DFT results

RuAu2O2F4 in C2/m by r²SCAN (remark: doubtful: it relaxed to a cell whose proportions differ from the given one's by over 8%) → volume 16.8 Å³ per atom
triclinic C₄₂H₂₄N₁₆Te₂ in No. 2 by rVV10 → lowest optical phonon at the zone centre (negative if imaginary) 16.23 cm⁻¹
andalusite (Al₂SiO₅), sheared by +1.8% between the [100] and [001] axes by LAK → calculated smallest direct gap 5.520 eV [lab value: unstrained Al2SiO5 (andalusite, Pnnm): band gap 9.2 eV (300 K, normal-incidence specular reflectance)]
monoclinic Ni₅Ge in No. 12, ε_biax = -1% in the (100) plane by r²SCAN → density of states within about 0.2 eV of the Fermi level 0.930 states/eV per atom, spin polarisation near the Fermi level -53.49 %, largest spin moment on one atom 0.441 μB, energy relative to the unstrained cell 2.338 meV/atom, mean in-plane stress, positive in tension -3.634 GPa
LN-type ZnSnO₃, uniaxial [1-100] strain of +3.6%, laterally clamped by HSE06 → mean electron effective mass 0.22 electron masses
C6H6IP in P21/m by HISS → calculated band gap 3.87 eV
thortveitite-type Sc2Ge2O7 in C2/m, at 12 GPa by HSE06+BSE → median energy of the optical transitions 8.685 eV
triclinic Cu₂CdGeSe₂Te₂ in No. 1 by HSE06 → calculated band gap 0.76 eV
orthorhombic GeH₃BrClF in No. 62 by r2SCAN+rVV10 → hole mass (harmonic mean over directions) 2.494 m_e
cubic LiZrIrSi in No. 216 by MACE-MPA-0 (machine-learned potential) → volume 14.8 Å³ per atom
tetragonal Mg₂ScHg in No. 139 by PET-OMat-S (machine-learned potential) → volume 21.9 Å³ per atom
hexagonal Sc₆RuTe₂ in No. 189, -1.5% uniaxial deformation along [1-100] by rSCAN (remark: doubtful: the cells may differ in a second way, such as a distortion that only some of them made, so their differences needn't come from the stated change) → density of states within about 0.2 eV of the Fermi level 0.900 states/eV per atom